| crystal | symmetry | case | theory | remark | segregation energy per Al atom from the bulk to the relaxed fracture surface (negative for an embrittler) [eV] | relative change in relaxed work of separation with respect to the pure crystal [%] | Griffith work of fracture after relaxation (both fracture surfaces together) [J/m²] |
|---|---|---|---|---|---|---|---|
| MoSi2 (molybdenum disilicide) | I4/mmm | brittle cleavage along a (001) sheet of Al solutes occupying Mo lattice sites, C11b structure, 2.44 Al per nm² or 1 per 4 primitive cells of the plane, charge-neutral cell, cleaved between atomic planes 1.33 Å apart, Si-terminated on both sides | r2SCAN+rVV10 on r2SCAN geometries | not checked against measurements | -1.83 | -13.1 | 4.76 |